Compound; Space group; Case; Functional; Remark; net magnetic moment μ [μB per atom]
Ga2Ru4MnMg; P4/mmm, tetragonal; ordered P4/mmm structure with 67% unlike-atom pairs; r2SCAN; -; 0.20
Ga3CuNd; I4mm, tetragonal; -; rMS-RPBEl; -; 0.66
Ni7Ta; Fm-3m, cubic; -3% uniaxial strain parallel to [110]; PBEsol; doubtful; 0.06
Fe3Cr5Mn3Si5; R3m, rhombohedral; (0001) plane strained biaxially by +1.5%; r2SCAN+rVV10; doubtful; 1.42
NbMoPt6; P4/mmm; -0.5% biaxial strain in the (001) plane; PBEsol; -; 0.33
Fe2In3; P-3m1; +1% biaxial strain in the (0001) plane; PBEsol+SOC; -; 0.86
Co3Ta; I4/mmm, tetragonal; same cell size and shape as TaIr3; vdW-DF-cx; -; 0.57
IrCs4S4; C2/m, monoclinic; +3% uniaxial strain parallel to [100]; LDA; "not the ground state; doubtful: the run may have ended in a false, metastable or unconverged electronic or spin state"; 0.00